Simulation summary

Within DFT-PBEsol, hexagonal SrKCO3F in P-6m2, hexagonal ((11-20) biaxial strain, ε = +3%) is found to have an energy relative to the unstrained cell of 7.385 meV/atom and a mean in-plane stress, positive in tension of 2.509 GPa.
Within vdW-DF-cx, AgInCuSn in Pm (+2.4% biaxial strain in the (001) plane) is found to have a density of states within about 0.2 eV of the Fermi level of 0.350 states/eV per atom.
hexagonal VMo2NbS8 in P-6m2, hexagonal was studied in DFT (r2SCAN), where its net magnetic moment equals 0.08 μB/atom.
cubic Al2NiW in Fm-3m, cubic was studied in DFT (r2SCAN), where its volume equals 13.6 Å³/atom.
monoclinic ordered PtGe0.5Si0.5 in Pm, monoclinic was studied in PET-OMat-S (machine-learned potential), where its shear modulus (Hill average) equals 45.49 GPa and its Young's modulus (Hill average) equals 123.7 GPa.
rhombohedral Zr3Ge3N8 in R3, rhombohedral was studied in HSE06@PBE, where its calculated smallest direct gap equals 2.388 eV.
Within hybrid DFT (HSE06), tetragonal MnF2 (manganese(II) fluoride) in P42/mnm, tetragonal (with the lattice vectors of NiF2) is found to have a calculated smallest direct gap of 4.963 eV and a largest spin moment on one atom of 4.123 μB. Measurements on unstrained MnF2 (rutile, P42/mnm) find a band gap of 9.0 eV and an ordered moment of 5 μB (for Mn).
Within r²SCAN+D3(BJ), SnGeSe4 in P-3m1 (+2% biaxial strain in the (0001) plane, other dimensions held) is found to have a calculated band gap of 0.23 eV.